Q: What does r²SCAN give for a thortveitite-type scandium pyrogermanate(110) slab?
A: The surface energy is 1.0 J/m².

Task: estimate the r²SCAN result for PbMg38O39 (I4/m).
Answer: density 3.94 g/cm³, formation energy with respect to competing phases 51 meV per atom and cohesive energy of the solid 5.18 eV/atom

Task: estimate the r²SCAN result for Ta3Ru (Pm-3n).
Answer: bulk modulus B0 244 GPa

Task: estimate the DD-r2SCANH result for B3ON2F (Cc).
Answer: excess of the smallest direct bandgap over the fundamental bandgap at the DD-r2SCANH level 0.00 eV

Task: estimate the r²SCAN result for SbB3O6 (R3).
Answer: bulk modulus B0 26 GPa

Q: What does LAK give for SrCa2P2 (P-3m1)?
A: The magnetization M is 0.0 Bohr magnetons per atom.

Q: What does r2SCAN+rVV10 give for CsHf8GaSi5Te2 (Amm2)?
A: The ΔHf is -0.8 eV/atom.

Q: What does r²SCAN give for a neutral missing Cd atom in KCdP (P63/mmc)?
A: The vacancy-induced change in total magnetic moment is 0.00 Bohr magnetons.

Task: estimate the r²SCAN result for TiMnAl (P4122).
Answer: mean atomic volume 15 Å³ per atom

Task: estimate the r²SCAN result for a neutral missing O atom in Li2ZrTeO6 (R3) (in the oxygen-rich limit).
Answer: energy of formation 3.1 eV

Q: What does r²SCAN give for Gd2Ti2O7 (Fd-3m)?
A: The largest atomic magnetic moment is 6.82 Bohr magnetons, the volume magnetization μ0M is 0.00 T and the energetic preference for ferromagnetism over the lowest-lying alternative ordering is -3 meV per magnetic atom.
Experimentally, it has an ordered moment of 1.9 μB (pyrochlore, for Gd, 0.25 K, less ordered Gd sublattice (1/4 of sites), 4-k model, neutron diffraction).

Q: What does r2SCAN+U+rVV10 give for Cs2Y2Ti3O10 (P21/c)?
A: The bulk modulus B0 is 79 GPa.

Q: What does r2SCAN+rVV10 give for a Sr4Cd2As2Se3(10-18) slab (P63/mmc)?
A: The surface energy is 0.8 J/m².

Task: estimate the r²SCAN result for Sc6Ni2Pd5Al16 (I4/mmm) (remark: the magnetic order is undecided).
Answer: largest atomic magnetic moment 0.25 Bohr magnetons, volume magnetization μ0M 0.07 T, magnitude of the spin polarization at the Fermi level 12 % and energetic preference for ferromagnetism over the lowest-lying alternative ordering 0.0 meV per magnetic atom

Q: What does r²SCAN give for a Sm2HfN3(101) slab (P21/m) (remark: on (101))?
A: The NH3 dissociation barrier starting from the gas-phase molecule at the r2SCAN level is 0.00 eV.

Task: estimate the HSE06 result for Ca3Pr4C2Br10 (P-1) (remark: 4f levels left out).
Answer: calculated min. direct gap 2.43 eV and calculated E_gap with SO coupling 2.43 eV

Task: estimate the r2SCAN+rVV10 result for Ca2Ir (Fm-3m).
Answer: bulk modulus B0 53 GPa

Q: What does r²SCAN give for a ThTe4(110) slab (P4/nbm)?
A: The surface energy is 0.1 J/m².

Q: What does r2SCAN+rVV10 give for SnGe2S3 (P21/m)?
A: The magnetization M is 0.0 Bohr magnetons per atom.

Task: estimate the r²SCAN result for La3Pd3O11 (Pn-3).
Answer: bulk modulus B0 154 GPa

Q: What does r2SCAN (on a learned potential's structures, which DFT didn't relax again where its forces were small, with any size correction from that potential's own relaxations) give for Lu2Pt2O7 (Fd-3m) (ion: Cu, by: interstitial, directions: 1)?
A: The migration energy Em of Cu_i along the easiest route is 2.11 eV.

Task: estimate the r²SCAN result for TiMo3Co3NiSi4 (Pm) (remark: the magnetic order is undecided).
Answer: magnetization M 0.0 Bohr magnetons per atom

Task: estimate the r²SCAN result for Ni7Cu4Zn (P63).
Answer: density 9.20 g/cm³, formation energy with respect to competing phases 44 meV per atom, cohesive energy of the solid 4.13 eV/atom and density of states at the Fermi level 0.98 per eV per atom

Q: What does r²SCAN give for a (010)-oriented surface of mercuric sulfate (HgSO4) (Pmn21)?
A: The surface energy is 0.3 J/m².

Task: estimate the r²SCAN result for Cu2ReO5 (P-1).
Answer: density 6.07 g/cm³, cohesive energy of the solid 4.89 eV/atom and density of states at the Fermi level 0.214 per eV per atom

Q: What does the study of adsorption in HSE06 (starting from r2SCAN's structures) give for the (100) surface of Cu2Ni4(TeO6)(TeO3)2 (P21212)?
A: The adsorption energy E_ads of H2O calculated with the HSE06 hybrid functional is -0.37 eV.

Q: What does r2SCAN+rVV10 give for TlHo2(AsO4)3 (Fddd)?
A: The me* is 0.55 m0.

Q: What does HSE06 give for Ga2Al5IrO12 (R3) (remark: with spin-orbit coupling)?
A: The formation energy with respect to competing phases is 61 meV per atom.

Task: estimate the r²SCAN result for NbFeGe2 (Pbam).
Answer: shear modulus μ 85 GPa and E 216 GPa

Task: estimate the derived from HSE06, and from the study of self-trapping (r2SCAN, with the carrier's self-interaction removed), with any spin-orbit correction result for LiTaMoO6 (P-421m).
Answer: calculated bandgap with any SOC correction, minus the depth of the electron polaron level 2.37 eV

Q: What does r²SCAN give for Th9In2As8 (R-3m)?
A: The magnetization M is 0.0 Bohr magnetons per atom.

Task: estimate the r²SCAN result for CoNi12Ga2Sb (I4/mmm).
Answer: density 9.37 g/cm³, formation energy with respect to competing phases 30 meV per atom, cohesive energy of the solid 4.44 eV/atom and density of states at the Fermi level 0.87 per eV per atom